{"compound": "ScBa2NbO6", "space_group": "No. 123", "system": "+4.5% (001) biaxial strain", "method": "B3LYP+D3(BJ)-ATM", "calculated band gap [eV]": 2.09}
{"compound": "K2AgF4", "space_group": "C2/m", "method": "DFT-PBE", "calculated band gap [eV]": 0.00}
{"compound": "CuAu-ordered Ga0.5Al0.5N", "system": "+3% (110) biaxial strain", "method": "hybrid DFT (HSE06)", "calculated band gap [eV]": 3.80}
{"compound": "CrAsS4", "system": "two-dimensional (2D) nanosheet, +2.25% equibiaxial in-plane strain", "method": "DFT-PBEsol", "remark": "not the ground state", "calculated band gap [eV]": 0.00}
{"compound": "K2Sn2AsSb", "space_group": "P3m1", "system": "-2% uniaxial strain along [1-100]", "method": "hybrid DFT (HSE06)", "calculated band gap [eV]": 0.55}
{"compound": "InAlO3", "space_group": "No. 155", "method": "GW (G0W0@PBE)", "calculated band gap [eV]": 3.97}
{"compound": "GaN5O14", "space_group": "No. 82", "method": "HSE06@PBE", "calculated band gap [eV]": 3.93}
{"compound": "Be2SeS", "space_group": "P-4m2", "method": "PBEsol+D3(BJ)", "calculated band gap [eV]": 2.32}
{"compound": "tetragonal LiH2N", "method": "HSE06@PBE", "calculated band gap [eV]": 4.79}
{"compound": "Pb2ZrTiO6", "space_group": "No. 25", "method": "DFT (r2SCAN)", "calculated band gap [eV]": 2.66}
{"compound": "Ga13Ge2", "space_group": "No. 166", "method": "DFT (r2SCAN)", "calculated band gap [eV]": 0.00}
{"compound": "RuCoNiSi6", "space_group": "P3m1", "system": "+5.4% shear strain between [1-100] and [11-20]", "method": "vdW-DF-cx", "calculated band gap [eV]": 0.00}